When cubic Ca3CdO4 (calcium cadmium oxide) (Pm-3m) is calculated with PBEsol, the vt (polycrystal) is 4.005 km s⁻¹ and the elastic-constant Debye temperature TD is 556.7 K.
When Sc2AsP (P4/mmm) is calculated with PET-OMAD-S (machine-learned potential), the vt (polycrystal) is 3.575 km s⁻¹ and the elastic-constant Debye temperature TD is 442.8 K.
When orthorhombic Rb6Te2Se (Immm) is calculated with PET-OMAD-S (machine-learned potential), the vt (polycrystal) is 1.401 km s⁻¹ and the elastic-constant Debye temperature TD is 128.9 K.
We ran PET-OMAD-S (machine-learned potential) on trigonal Cs3Br2Cl (P-3m1) and found that its vt (polycrystal) is 1.422 km s⁻¹ and its elastic-constant Debye temperature TD is 141.8 K.
When tetragonal ZnHgS2 (zinc mercury sulfide) (P-4m2) is calculated with PET-OMAD-S (machine-learned potential), the vt (polycrystal) is 1.942 km s⁻¹ and the elastic-constant Debye temperature TD is 231.6 K.
We ran PET-OMAD-S (machine-learned potential) on monoclinic Cd2SeS (Cm) and found that its vt (polycrystal) is 1.712 km s⁻¹ and its elastic-constant Debye temperature TD is 193.1 K.
When rhombohedral GeC (R-3m) (uniaxial strain ∥ [0001]: +2.4%) is calculated with PBEsol, the vt (polycrystal) is 4.783 km s⁻¹ and the elastic-constant Debye temperature TD is 674.6 K.
When K4ClF3 (Pm-3m) is calculated with PBE, the vt (polycrystal) is 2.484 km s⁻¹ and the elastic-constant Debye temperature TD is 285.2 K.
When monoclinic CsK2La3S6 (cesium potassium lanthanum sulfide) (C2/m) is calculated with PBEsol, the vt (polycrystal) is 2.405 km s⁻¹ and the elastic-constant Debye temperature TD is 257.6 K.
We ran PBEsol on CsRbO6Br2 (R3m) and found that its vt (polycrystal) is 1.619 km s⁻¹ and its elastic-constant Debye temperature TD is 201.2 K.
When cubic La6AlInN2 (lanthanum aluminum indium nitride) (Fm-3m) is calculated with PBE, the vt (polycrystal) is 2.624 km s⁻¹ and the elastic-constant Debye temperature TD is 289.0 K.
When trigonal CsRb2I3 (cesium rubidium iodide) (P-3m1) is calculated with LDA, the vt (polycrystal) is 1.460 km s⁻¹ and the elastic-constant Debye temperature TD is 140.7 K.